{"formula": "strontium silver oxide SrAgO₂", "sg": "P4/mmm, no. 123", "xc": "AM05", "resistivity times mean free path, ρλ (in the basal plane) [10⁻¹⁶ Ω m²]": 14.45, "resistivity times mean free path, ρλ (along c) [10⁻¹⁶ Ω m²]": 743.5}
{"formula": "LiIO₃", "sg": "P6₃, no. 173", "xc": "HSE06+BSE", "binding energy of the lowest direct exciton [eV]": 1.073, "energy of the lowest bright exciton [eV]": 4.240, "refractive index at 589 nm with excitons": 2.091, "measured": "refractive index 1.86 (single crystal)"}
{"formula": "K2AgYI6", "sg": "R3", "xc": "DD-RSH-CAM", "computed band gap [eV]": 4.80}
{"formula": "sodium zinc tin sulfide Na₂ZnSnS₄", "sg": "I4̄2m, no. 121", "xc": "PBEsol", "remark": "without LO-TO splitting", "top optical phonon [cm-1]": 338}
{"formula": "strontium nitride SrN₆", "sg": "Fddd, no. 70", "case": "5 GPa", "xc": "AM05", "remark": "without LO-TO splitting", "top optical phonon [cm-1]": 2182}
{"formula": "Mo₆AgNi intermetallic", "sg": "Pm3̄, no. 200", "xc": "PBEsol", "remark": "doubtful", "density of states within about 0.2 eV of the Fermi level [states/eV per atom]": 0.932}
{"formula": "BaTeSe₂", "sg": "P4mm, no. 99", "xc": "LDA", "density of states within about 0.4 eV of the Fermi level [states/eV per atom]": 0.242}
{"formula": "BiY₂SbO₈", "sg": "Cmmm, no. 65", "xc": "PBEsol", "hole mass (harmonic mean over directions) [m_e]": 1.946, "shear modulus (Hill average) [GPa]": 68.11, "Young's modulus (Hill average) [GPa]": 178.3, "Poisson's ratio (Hill average)": 0.309, "longitudinal speed of sound in a polycrystal [km/s]": 6.212, "transverse speed of sound in a polycrystal [km/s]": 3.267}
{"formula": "HfIr₂Zn intermetallic", "sg": "P4/mmm, no. 123", "xc": "PET-MAD-S 1.6 (machine-learned potential)", "lowest optical phonon at the zone centre (negative if imaginary) [cm⁻¹]": 109.6}
{"formula": "ordered Ga₂CS₀.₅Se₀.₅", "sg": "I4̄, no. 82", "case": "lattice fixed to that of Al₄C₂SSe", "xc": "HSE12s", "computed band gap [eV]": 2.15}
{"formula": "sodium silver gold fluoride Na₂AgAuF₄", "sg": "Pm, no. 6", "xc": "LDA", "computed band gap [eV]": 0.00}
{"formula": "vanadium indium oxide VInO₂", "sg": "R3̄m, no. 166", "xc": "r2SCAN", "spin polarisation near the Fermi level [%]": 77.91, "largest spin moment on one atom [μB]": 1.551}
{"formula": "Au2In2BiSb", "sg": "P-4m2", "case": "+3% biaxial strain in the (001) plane", "xc": "r2SCAN", "strain normal to the (001) plane [%]": -3.303}
{"formula": "yttrium palladium arsenide YPdAs", "sg": "P6̄m2, no. 187", "xc": "PBEsol", "density of states within about 0.2 eV of the Fermi level [states/eV per atom]": 0.395, "mean Fermi velocity [10⁵ m/s]": 5.007, "shear modulus (Hill average) [GPa]": 45.47, "Young's modulus (Hill average) [GPa]": 120.2, "elastic constant C11 [GPa]": 217.3, "elastic constant C12 [GPa]": 136.3}
{"formula": "Y3Ir2CuAl3", "sg": "P-62m", "case": "on the lattice of Y3Ni2CuAl3", "xc": "HSE06", "density of states within about 0.2 eV of the Fermi level [states/eV per atom]": 0.418}
{"formula": "Bi₂Lu₃SbO₆", "sg": "C2/m, no. 12", "xc": "optB86b-vdW", "remark": "doubtful: it includes the strain energy of another functional's geometry", "energy of mixing from LuBiO2 and LuSbO2 in the R-3m structure [meV/atom]": 0.751}